DFT results

When the N_Si–H complex near the Si(001)/Si4O5N2 interface (d_int = 3.9 Å (in Si, from interface #1)) is calculated with DFT-HSE06 (remark: one site in one model; shallow levels aren't counted), the stable charge state throughout the Si band gap is 0.00 e.
We ran DFT-HSE06 on near-interface O interstitial in SiO2/Si(110) (3.2 Å into the amorphous SiO2 from interface 1, bonded to 2 Si at charge 0, bonded to 1 H + 1 Si at charge -2) (remark: one site in one model; shallow levels aren't counted) and found that its stable charge state throughout the Si band gap is 0.00 e.